Computed values

OH-terminated amorphous SiO2 (4.1 OH nm⁻²), band of the O-H stretch of hydrogen-bonded OH bonded to Si (the higher in wavenumber of 2 such; one mode per cell) at the reacting site after the step O-H* + SiH3(NiPr2) → O-SiH3* + HNiPr2, 1.5 nm² surface cell by r2SCAN+rVV10 (remark: one small patch, and a learned potential made the glass; the product may have lower forms) => mean length of the stretching bonds 0.973 Å, Cartesian force constant between the bond's two atoms (along the bond) 44.3 eV/Å², hydrogen-bond length from H to O 1.90 Å
hydroxylated α-Al2O3(0001) slab bearing 15.3 bridging OH per square nanometer of surface, band of the antisymmetric Si-Cl stretch of Cl bonded to Si (mixed with the skeletal bend at Si bonded to three Cl and O; 2 modes per cell) at the reacting site after the step O-H* + SiCl4 → O-SiCl3* + HCl, 1.4 nm² surface cell by DFT-PBEsol (remark: the product may have lower forms) => mean length of the stretching bonds 2.069 Å
(0001) face of beta-Si3N4 carrying 6.0 NH2 sites and 6.0 NH sites per nm², band of the symmetric N-H stretch of weakly hydrogen-bonded NH2 bonded to Si (3 modes per cell) at the reacting site before the step N-H* + Si(nPr)Cl3 → N-Si(nPr)Cl2* + HCl, 1.5 nm² surface cell by r2SCAN+rVV10 => mean length of the stretching bonds 1.011 Å, Cartesian force constant between the bond's two atoms (along the bond) 41.8 eV/Å², hydrogen-bond length from H to N 2.24 Å
(110)-oriented silicon with hydrogen surface termination outside the reaction site, band of the symmetric Si-Cl stretch of Cl bonded to Si (mixed with the Si-Si stretch of SiH bonded to two Cl and Si; one mode per cell) at the reacting site after the step SiH2Cl2(g) → SiHCl2* + H* (at two bonded surface atoms (bare Si and bare Si)), 1.3 nm² surface cell by DFT-PBEsol (remark: the product may have lower forms) => mean length of the stretching bonds 2.064 Å
H-saturated Ge(100)-2×1 (two H per dimer, one on each Ge), band of the Mo-Cl stretch of Cl bonded to Mo (mixed with the skeletal bend at Mo bonded to Cl, Ge and two O; one mode per cell) at the reacting site after the step Ge-H* + MoO2Cl2 → Ge-MoO2Cl* + HCl, 1.3 nm² surface cell by rev-vdW-DF2 (remark: the product may have lower forms) => mean length of the stretching bonds 2.274 Å
(10-10) face of AlN whose topmost Al atoms each carry one NH2 and whose topmost N atoms each carry one H, band of the N-H stretch of NH bonded to Al and Hf (one mode per cell) at the reacting site after the step N-H* + Hf(NMe2)4 → N-Hf(NMe2)3* + HNMe2, 0.9 nm² surface cell by rev-vdW-DF2 (remark: the product may have lower forms) => mean length of the stretching bonds 1.033 Å
hydroxylated (001) face of monoclinic-phase HfO2 with bridge-bonded OH at an areal density of 7.6 nm⁻², band of the O-H stretch of weakly hydrogen-bonded OH bonded to two Hf (2 modes per cell) at the reacting site after the step O-H* + HfCl4 → O-HfCl3* + HCl, 1.1 nm² surface cell by r2SCAN+rVV10 (remark: the product may have lower forms) => mean length of the stretching bonds 0.964 Å, Cartesian force constant between the bond's two atoms (along the bond) 47.9 eV/Å², hydrogen-bond length from H to Cl 2.54 Å